r2SCAN gives ordered Si-for-N substitution (1 per 8 N sites) in GaN (P6₃mc, #186) (hexagonal wurtzite, P3m1-symmetric Ga₈N₇Si simulation cell with no net charge) (remark: good to about 1 Å³) a (V_alloy − V_host) per Si atom of 17.9 Å3.
BEEF-vdW on rev-vdW-DF2 geometries gives an ordered monolayer of the thiol C4H10S (R-SH → RS* + ½ H2, R = butyl) on pristine NiAl(110) (grafting density 3.46 molecules/nm², 2 per simulation cell) (remark: not checked against measurements) a reaction energy per molecule relative to the uncoated surface and gas-phase molecules (negative = favorable) of -1.00 eV and a work function of the bare surface of 4.89 eV.
rev-vdW-DF2 predicts that CH₃OH* → CH₃O* + H* on the Al-terminated D0₂₃ ZrAl₃(110) surface has an O–H distance in the transition state, breaking bond of 1.32 Å, a transition-state imaginary-mode wavenumber with immobile slab atoms, sign dropped of 1190 cm-1, a q_ads(TS), net Bader charge of -0.92 e and a ZPE correction to Ea,fwd of -0.20 eV.
HSE06 ΔSCF on r2SCAN geometries gives interstitial Ir in β-Si3N4 (P63/m) (charge +3, atom: N with 3 Si at 1.78 to 1.82 Å and 1 Ir at 2.27 Å, 2.3 Å from the defect) (remark: such values missed their lab check) a N 1s XPS chemical shift vs. the equivalent site in the defect-free crystal of 2.59 eV and a N 1s XPS chemical shift vs. the mean of all nitrogen sites in the defect-free crystal of 2.69 eV.
r2SCAN gives a Ga atom (bonded to 6 O; 3.63 Å from the defect) at an O vacancy (charge 0; the missing O was bonded to 2 Ga and 2 Zn; nearest metals Ga at 1.6 Å, Ga at 1.8 Å, Zn at 2.5 Å, Zn at 2.6 Å and Zn at 2.8 Å) in Ga-Zn-O in the amorphous phase (Ga:Zn at. ratio 2:1) (remark: such values missed their lab check; a learned potential made the glass) a gallium-71 quadrupolar coupling C_Q of 14.6 MHz and a ηQ of 0.44.
HSE06 on r2SCAN geometries predicts that an O atom (bonded to 1 In and 2 Ga; 3.34 Å from the defect) at interstitial H (charge -1; as a hydroxyl; nearest metals In at 2.3 Å, Ga at 2.5 Å, Ga at 2.6 Å, Ga at 2.7 Å and Zn at 3.0 Å) in amorphous In-Ga-Zn oxide (In:Ga:Zn = 2:3:1) (remark: such values missed their lab check; a learned potential made the glass; metals trap two of the electrons, and in HSE06 such forms are almost never as stable as charge +1; includes a lasting rearrangement of the glass) has a ¹⁷O NMR quadrupolar coupling parameter C_Q of 5.15 MHz.
PBEsol ΔSCF on r2SCAN+rVV10 geometries predicts that an N atom (in F2N; bonded to 2 F, and to Ge of the surface) of reacted NF3 (split into F2N (on Ge) and F (on Ge)) on Ge(100)(2×1) with 0.5 ML OH and 0.5 ML H paired on each dimer, with OH confined to one side of the row (adsorbate coverage of 0.78 per nm²) (remark: not checked against measurements; other products may be lower; less sure, as electrons probably drifted into a level that the hole pulls down) has an EB(N 1s) − EB(N 1s of N bonded to 3 F in gas-phase NF₃) of -7.24 eV.
PBEsol gives centrosymmetric orthorhombic (Pbcn) HfO₂ with Sc dopants on 6.25% and V dopants on 6.25% of the metal sites (zero stress, one Hf₂₈Sc₂V₂O₆₄ special quasirandom structure (SQS)) (remark: not checked against measurements) a minimum pseudocubic lattice parameter of 4.877 Å, an intermediate-length cell edge in the pseudocubic setting of 5.166 Å and a maximum pseudocubic lattice parameter of 5.697 Å.
PBEsol on HSE06 geometries gives Mn substituting for Si (Mn_Si) in zinc blende Si₀.₅Ge₀.₅ (an ordered alloy, charge -2, spin 5/2, about Td symmetry, nucleus: Ge with 4 Si at 2.39 to 2.41 Å, 6.06 Å from the atom with the most spin, mean of 12 alike) (remark: the isotropic part lacks core polarization) an a_iso(⁷³Ge) of -2.31 MHz and a b(⁷³Ge) (hyperfine tensor with A∥ = a + 2b) of -0.12 MHz.
HSE06 gives an O atom (bonded to 2 Si at 1.60 to 1.62 Å with an angle of 153°; 3.3 Å from the defect's centre; 3.0 Å into the amorphous SiO2 from the interface at the Ga face (0001) of GaN) at a Ga dangling bond (backed by three N) with added F (charge 0; at the interface at the Ga face (0001) of GaN) in a stack of SiO₂ on the polar planes of GaN (remark: one small model of the interface) an O IAO charge (ground state) of -0.91 e.
DD-r2SCAN gives Bi on Si's site next to interstitial N in diamond cubic Si (Fd-3m) (in its lowest form at each charge) a relaxation volume ΔV_rel of the +1 charge state, Fermi energy at the valence band edge of 22.3 Å3, a relaxation volume in charge state +1 with the Fermi level at the conduction band minimum of 19.6 Å3, a min. slope of formation energy vs. (001) biaxial tensile strain across orientational variants of the defect, q = +1, EF = VBM of -242 meV/%, a biaxial strain coefficient of the defect formation energy ((001) plane, tensile positive), highest value over all orientations, charge state +1, Fermi energy at the valence-band edge of -41 meV/%, a minimum ∂E_form/∂ε over orientations, uniaxial tension along [110] with lateral relaxation, charge state +1, Fermi level at Ev of -136 meV/% and a maximum strain derivative of the defect formation energy over orientations, uniaxial tension along [110], charge state +1, Fermi level at the VBM of 15 meV/%.
HISS predicts that As substituting for O (As_O) in cubic In₂O₃ (total spin moment of 1 μB in the +4 charge state and 0 μB in the +3 charge state) (remark: it has rearranged away from the named sites; one charge is never the lowest (negative U); the host also self-traps holes; such values missed their lab check) has a photoluminescence linewidth at 0 K for recombination of a valence-band hole with the defect in charge state +3 of 0.41 eV.
r2SCAN predicts that wurtzite Al₀.₇₅Sc₀.₂₅N alloyed with Si at 4.17% of the metal sites and C at 4.17% of the non-metal sites (zero external stress, single Al₃₄Sc₁₂Si₂C₂N₄₆ SQS cell, lowest-lying free (unconstrained) switching path found, 48-f.u. cell) (remark: not checked against measurements) has a ΔEsw (switching barrier) of 83.8 meV per formula unit.
B2GP-PLYP-D3(BJ)//ωB97X-D3(BJ) predicts that gaseous AsMe2(OiPr) (name: isopropoxydimethylarsine) (remark: not checked against measurements; the ion is at best metastable) has an adiabatic electron affinity Eea of -0.66 eV and a first VDE of the corresponding monoanion of 0.88 eV.
harmonic transition-state theory on r2SCAN+rVV10//rev-vdW-DF2 gives N₂H₄* → NH₂NH* + H* on acac-precovered Ir(111) (1.9 acac/nm²) (1.61 nm² cell, acac: acetylacetonate) (remark: the same calculation in rev-vdW-DF2 missed its lab check on clean surfaces' barriers; any barrier to entering the layer is left out) a log10 of the reactive sticking coefficient at 300 °C, neglecting site blocking by the layer of 0.0.
CCSD(T) with a fixed core hole on r2SCAN+rVV10 geometries gives a C atom (bonded to 3 H and C) of gaseous acetonitrile (MeCN) (isolated molecule) an EB(C 1s) − EB(C 1s of C bonded to 4 H in gas-phase CH₄) of 1.89 eV.